{"formula": "TaNi2Pt", "sg": "Cmcm", "xc": "r²SCAN", "real part ε1 of the complex permittivity for 633 nm light": 13, "imaginary part of the relative permittivity at 633 nm": 32}
{"formula": "Rh2La3Ge7", "sg": "Cmmm", "xc": "r²SCAN", "real part ε1 of the complex permittivity for 633 nm light": 0.32, "imaginary part of the relative permittivity at 633 nm": 22}
{"formula": "Al4Ga3PdCa2", "sg": "P-4m2", "xc": "r²SCAN", "real part ε1 of the complex permittivity for 633 nm light": 7.6, "imaginary part of the relative permittivity at 633 nm": 19}
{"formula": "Zr2CBi", "sg": "R3m", "xc": "r²SCAN", "real part ε1 of the complex permittivity for 633 nm light": 0.10, "imaginary part of the relative permittivity at 633 nm": 18}